1. IrIn₂(110) (space group No. 225), 11.2 Å thick film: v2-sregTM (remark: doubtful) density of states within about 0.2 eV of the Fermi energy 0.460 states/eV per atom
2. Cs₂WBr₆(110) (space group No. 225), 11.2 Å thick film: AM05 density of states within about 0.2 eV of the Fermi energy 1.445 states/eV per atom
3. Y₂Ni₃B₆(010) (space group No. 65), 4.3 Å thick film: MS-PBEl density of states within about 0.2 eV of the Fermi energy 0.557 states/eV per atom
4. HfZr₂C₃(101̄0) (space group No. 164), 14.2 Å thick film: r2SCAN density of states within about 0.2 eV of the Fermi energy 0.339 states/eV per atom
5. Sc₂PdAg (space group No. 123): r2SCAN+D3(BJ)-ATM density of states within about 0.2 eV of the Fermi energy 0.747 states/eV per atom, mean magnitude of the group velocity on the Fermi surface 5.105 10⁵ m/s
6. Ir₂Co₃(110) (space group No. 139), 7.5 Å thick film: HSE06 density of states within about 0.2 eV of the Fermi energy 0.429 states/eV per atom, spin polarization around the Fermi energy -32.41 %, maximum local spin moment 2.202 Bohr magnetons
7. Y₂Pd₂Cu₃ (space group No. 12): r2SCAN density of states within about 0.2 eV of the Fermi energy 0.467 states/eV per atom
8. RuCo₆(101̄1) (space group No. 148), 4.1 Å thick film: r2SCAN density of states within about 0.2 eV of the Fermi energy 0.914 states/eV per atom, spin polarization around the Fermi energy -71.75 %, maximum local spin moment 2.159 Bohr magnetons